DFT results

## reaction Ru(EtCp)(dmpd)* → Ru(CH3C(CH)CHC(CH2)CH3)(EtCp)* + H* on Ru(0001) precovered with 1.3 dmpd per nm², 1.59 nm² cell, dmpd: 2,4-dimethylpentadienyl
rev-vdW-DF2 results
remark: this method missed its lab check on clean surfaces' barriers
Ea from the adsorbed reactant: 0.67 eV

## gas-phase ion-pair formation e⁻ + ZrCl4(SMe2) → ZrCl4⁻ + Me2S⁺ + e⁻
B2GP-PLYP-D3(BJ)//ωB97X-D3(BJ) results
remark: not checked against measurements
minimum energy thermochemically required for the reaction at 0 K: 7.87 eV

## amorphous 1:1:2 indium-gallium-zinc oxide, O atom (neighbours Ga at 1.80 Å (which has 4 O), Zn at 1.87 Å (4 O), Zn at 1.96 Å (3 O); 2.47 Å from the defect) at an O vacancy holding one H (charge +1; as H on metal; the missing O was bonded to 1 In, 1 Ga and 2 Zn; nearest metals In at 2.0 Å, Zn at 2.3 Å, Zn at 2.4 Å, Ga at 2.7 Å and Zn at 3.5 Å)
HSE06 ΔSCF on r2SCAN geometries results
remark: not checked against measurements; a learned potential made the glass; includes a lasting rearrangement of the glass; without the cell's charged background, about 0.2 eV higher per unit of positive charge
O 1s binding energy relative to the average for oxygen in the defect-free film: 0.28 eV

## m-HfO2, Sn_{Hf}–F_{i} pair, in the q = -1 charge state
r2SCAN results
O Bader charge (one atom, 3.1 Å from the defect center): -1.30 e
O Bader charge (one atom, 3.3 Å from the defect center): -1.28 e
O Bader charge (one atom, 3.4 Å from the defect center): -1.36 e
2-atom average of the O net atomic charge (Bader) at 3.6 Å from the defect center: -1.31 e
Hf Bader charge (one atom, 3.9 Å from the defect center): 2.67 e
2-atom average of the O net atomic charge (Bader) at 4.0 Å from the defect center: -1.29 e

## OH-terminated m-ZrO2(-111) (4.5 bridging OH nm⁻²), surface Zr atom (bonded to 6 O, and to O of the adsorbate; 1.3 Å below the adsorbate-free surface's top heavy atom) beside the adsorbed product of the step O-HfCl3* + H2O → O-HfCl2(OH)* + HCl (earlier: HfCl4 binds at O-H and loses Cl as HCl), areal coverage of 0.75 per square nanometer
r2SCAN on r2SCAN+rVV10 geometries results
remark: the product may have lower forms
atoms-in-molecules (AIM) charge on Zr in the ground state: 2.66 e
final-state partial charge on Zr from Bader analysis, including the charge of the core hole: 2.71 e

## InGaZnO4 (space group P2/m), F_{i}–F_{i} pair, Ga and Zn ordered in rows, charge -1, spin 1/2, about Cs symmetry, nucleus: Zn with 6 O at 2.00 to 2.29 Å, 2.24 Å from the atom with the most spin
PBEsol on HSE06 geometries results
remark: this charge is never the stable one
local spin population from Voronoi analysis: 0.022 electrons

## reaction Ta((CH3)3CN)(N(CH3)2)3(NH3)* → Ta((CH3)3CN)(N(CH3)2)3(NH2)* + H* on N-terminated ε-TaN(10-11)
optB88-vdW//rev-vdW-DF2 results
remark: the same calculation in rev-vdW-DF2 missed its lab check; further bonds break past the saddle
Ea from the adsorbed reactant: 0.40 eV

## adsorbed cyclo-CH(O)CHCHCHCH on the (111) surface of molybdenum
RPBE//rev-vdW-DF2 results
remark: the same calculation in rev-vdW-DF2 missed its lab check
formation energy E_f with respect to gaseous H2O, CH4 and H2: 5.73 eV

## Si(001)-(2×1):H, reaction SiHSiH3(g) + H* → SiH2(SiH3)* (insertion in a surface bond) at a surface Ge atom next to Ge, in-plane supercell area 2.36 nm²
r2SCAN+rVV10 results
length of the newly formed Si-Ge bond in the product: 2.38 Å
length of the newly formed Si-H bond in the product: 1.49 Å

## the gas-phase dissociative electron attachment e⁻ + HfF2Cl2 → HfFCl2⁻ + F
r2SCAN-D4//ωB97X-D3(BJ) results
remark: not checked against measurements
minimum energy thermochemically required for the reaction at 0 K: 5.78 eV

## 4H-SiC (space group P63mc), B on C's site next to B on C's site, 4H polytype, charge -1, spin 1/2, on the quasi-cubic site of C and the quasi-cubic site of C, about Cs symmetry, nucleus: B with 4 Si at 1.92 to 1.96 Å, part of the defect and with the most spin, mean of 2 alike
HSE06 results
remark: in a test radical the isotropic part was over 25% off the all-electron value
isotropic ¹¹B hyperfine coupling constant: 21.8 MHz
dipolar hyperfine coupling T of ¹¹B (A∥ = a_iso + 2T): 16.8 MHz

## gadolinium-doped Hf0.25Zr0.75O2 in the polar Pca2_1 phase, Gd on 12.5% of cation sites with compensating V_O on 3.12% of O sites, no applied stress, one SQS realization with cell contents Zr21Hf7Gd4O62
r2SCAN+rVV10 results
remark: the polar phase is strongly distorted; a more distorted form of the stress-free polar phase is lower
cell volume normalized per cation site: 34.48 Å³
average polar anion displacement relative to the fluorite structure: 0.181 Å

## F on O's site in amorphous In-Ga-Zn oxide (In:Ga:Zn = 2:1:1), at an O site originally bonded to Ga at 1.83 Å, Ga at 1.88 Å, In at 2.12 Å
r2SCAN results
remark: a learned potential made the glass; not checked against measurements; one site in one model
energy change on filling the oxygen vacancy from ½F2 (charge 0 before and +1 after, Fermi level at the conduction band edge, negative if favourable): -4.69 eV
energy change on filling the oxygen vacancy from ½F2 (charge +2 before and +1 after, Fermi level at the conduction band edge, negative if favourable): -3.82 eV

## transfer of an N,N'-diisopropylacetamidinato ligand from Al(iPr-amd)(CH3)2* to the Al/Co-terminated CoAl(110) surface, leaving Al(CH3)2*, iPr-amd: N,N'-diisopropylacetamidinate
optB88-vdW//rev-vdW-DF2 results
remark: this method puts whole depositions too far uphill
reaction energy for separately adsorbed reactants and products: -0.15 eV

## 2nd Si-N scission intermediate (Si nitride model cluster: Si(NH2)F2-N(SiH3)2, etchant: HF, solvent: water), 3 further explicit waters, etchant at 1 mol/L, associative path; at this point: adduct
B3LYP-D4/C-PCM results
d(Si–N) for the bond to the leaving group: 1.796 Å
internuclear separation R(Si–O) of the new bond: 1.936 Å
angle between the newly bound group and the leaving group at the reaction center: 177 °

## gas-phase dissociative electron attachment e⁻ + MoCpH(CO)2 → MoH(CO)2 + Cp⁻
ωB97M-V//ωB97X-D3(BJ) results
remark: not checked against measurements; a ground state's spin is unsure
minimum energy thermochemically required for the reaction at 0 K: 2.57 eV

## Ge–O bond cleavage in Ge(OH)2F-OGe(OH)3 (a cluster model of GeO2) by H2O2 in aqueous solution with the reagent's O–O bond left intact, associative pathway, 3 additional explicit waters, etchant concentration 1 mol/L
ωB97M-V/SMD//B3LYP-D4 results
remark: this method missed its lab check; the change with temperature is unreliable
free energy of activation ΔG_act (80 °C, max. rise from reactants or any prior minimum): 49.8 kJ mol⁻¹
log10 of the pseudo-first-order Eyring rate constant per bond in s⁻¹ at 80 °C and 1 mol/L etchant: 5.5

## amorphous 1:1:4 indium-gallium-zinc oxide, Zn atom (bonded to 4 O; 3.22 Å from the defect) at interstitial H (charge -1; as H on metal; nearest metals Zn at 1.7 Å, In at 1.8 Å, Zn at 2.6 Å, Ga at 3.2 Å and Zn at 3.2 Å)
LAK on r2SCAN geometries results
remark: such values missed their lab check; a learned potential made the glass; usually not the lowest form at this charge
⁶⁷Zn NMR quadrupolar coupling parameter C_Q: 16.0 MHz

## gaseous Me2SO2, name: dimethyl sulfone
ωB97M-V without VV10//ωB97X-D3(BJ) results
permanent dipole moment (PDM): 4.59 D

## hydrogenated amorphous silicon carbonitride (SiCN:H) with 39% H (modelled as Si36N22C28H54), one Ar atom, at one cell's bottleneck, centred 1.81 Å from the nearest atom of the undisturbed glass, closest contact Ar to H 2.62 Å
r2SCAN on r2SCAN+rVV10 geometries results
remark: not checked against measurements; the glass is a bond-switching model
permeation barrier (highest point on the lowest-barrier path through the glass, relative to the free gas): 0.40 eV
percolation barrier for diffusion through the glass, measured from the deepest site: 0.46 eV

## (benzene)(1,3-cyclohexadiene)ruthenium adsorbed on dried amorphous SiO2, with strained, exposed Si and 1.4 free OH per nm², adsorbed as the whole molecule, 0.69 per square nanometre
r2SCAN+rVV10 results
remark: one small patch, and a learned potential made the glass; the surface is metastable, as it has a lower form
shortest bond from adsorbate C to surface Si: 1.93 Å
largest change in ruthenium-carbon bond length on adsorption: 0.212 Å
largest change in carbon-hydrogen bond length on adsorption: 0.094 Å
largest change in d(C–C) from the free to the adsorbed molecule: 0.053 Å

## gaseous NHEt, name: ethylaminyl radical
ωB97M-V//ωB97X-D3(BJ) results
remark: not checked against measurements
adiabatic ionization energy (rearranged cation): 5.29 eV
EA_vert: 0.37 eV
VDE (anion): 0.57 eV

## δ-Ni2Al3, monocrystalline with (11-20) top facet, current flow along [0001], zero surface specularity
r2SCAN + a Boltzmann size-effect model results
remark: not checked against measurements; its bulk resistivity comes from a calculation that missed its lab check
ρ(295 K) of a square wire, w = h = 5 nm: 28.3 micro-ohm cm
ρ(295 K) of a square wire, w = h = 10 nm: 18.9 micro-ohm cm
ρ(295 K) of a square wire, w = h = 20 nm: 13.2 micro-ohm cm

## ordered Hf0.5Zr0.5O2 (space group Cmmm), Y_{Hf} center
r2SCAN results
dNN(Y–O) at q = 0: 2.18 Å
off-center displacement of Y (charge state 0): 0.13 Å

## SiHF3 on Ir(111)
detailed balance with unit sticking on r2SCAN+rVV10//rev-vdW-DF2 results
remark: the same calculation in rev-vdW-DF2 missed its lab check on binding energies
log10(kd/s⁻¹) for desorption at 200 °C: 12.0
log10(kd/s⁻¹) for desorption at 300 °C: 12.4
log10(kd/s⁻¹) for desorption at 400 °C: 12.7

## an O vacancy in a stack of amorphous HfO2 between TaN(001) electrodes with 4.8 more O per nm², 7.9 Å from the electrode's outer plane at interface 1, in the amorphous HfO2, at a site bonded to 4 Hf, 8.0×10¹³ per cm²
r2SCAN results
remark: one site in one model; only metastable here; not checked against measurements
formation energy with the electron reservoir at the electrode Fermi level and O2 molecules as the atomic reservoir: 6.18 eV
gettering energy of this site's O at pre-existing N vacancies in the electrode (negative = favorable): 4.27 eV
relocation energy of oxygen from this site to the nearest interface (negative if favorable): 2.72 eV

## the gas-phase dissociative electron attachment e⁻ + CoI(CO) → Co(CO) + I⁻
B2GP-PLYP-D3(BJ)//ωB97X-D3(BJ) results
remark: not checked against measurements
minimum energy thermochemically required for the reaction at 0 K: 0.82 eV

## LaRuGe (space group P4/nmm), r2SCAN-relaxed structure
HSE06 + Boltzmann transport with a constant relaxation time results
remark: the same calculation in r2SCAN missed its lab check on Hall coefficients for a constant mean free path; a component's sign depends on the scattering that is assumed
ordinary Hall effect (OHE) coefficient in a weak a-axis magnetic field at 295 K (negative for electrons): -0.147 ×10⁻¹⁰ m³/C
weak-field ordinary Hall constant at 295 K for a c-axis field (positive if hole-like): 3.55 ×10⁻¹⁰ m³/C
ordinary ⟨RH⟩ (295 K, B → 0, orientation average): 1.08 ×10⁻¹⁰ m³/C

## the aqueous cleavage of the Ge-Si bond of GeHF2-SiH3 (a cluster model of SiGe) by OH⁻, 3 further explicit waters, etchant at 1 mol/L, associative path
DLPNO-CCSD(T)/CBS//B3LYP-D4 plus ωB97M-V/SMD solvation results
remark: this method missed its lab check; the change with temperature is unreliable; rough, as its top isn't a saddle; ωB97M-V's barriers for Ge and SiGe are far above those from measured etch rates
log10 of the pseudo-first-order Eyring rate constant per bond in s⁻¹ at 80 °C and 1 mol/L etchant: -6.2

## NiAs-type PtBi (space group P63/mmc), (10-11) top surface, current in that plane and perpendicular to [-12-10], single crystal with fully diffuse surfaces
r2SCAN + a Boltzmann size-effect model results
remark: not checked against measurements; its bulk resistivity comes from a calculation that missed its lab check
ρ(295 K) of a square wire, w = h = 5 nm: 38.2 micro-ohm cm
ρ(295 K) of a square wire, w = h = 10 nm: 25.1 micro-ohm cm
ρ(295 K) of a square wire, w = h = 20 nm: 18.7 micro-ohm cm

## F dopant at the O site of amorphous In-Zn-O with cation ratio In:Zn = 1:3, on a fourfold-coordinated O site with Zn (1.93, 2.02, 2.03 Å) and In (2.11 Å) neighbors in the pristine host
HSE06 results
remark: a learned potential made the glass; not checked against measurements; one site in one model; in a larger cell the conduction band may take its electrons
Ec − ε(+/−): -0.78 eV

## interstitial hydrogen in amorphous indium gallium zinc oxide (In:Ga:Zn = 1:4:1), q = -1, hydroxyl with O–Ga = 1.86 Å and O–In = 2.11 Å, next O at 1.7 Å from H
r2SCAN results
remark: a learned potential made the glass; this method's wavenumbers just missed their lab check
harmonic O–H bond-stretching wavenumber: 3167 cm-1
oxygen–hydrogen bond length: 0.994 Å
Bader charge of the hydrogen atom: 0.63 e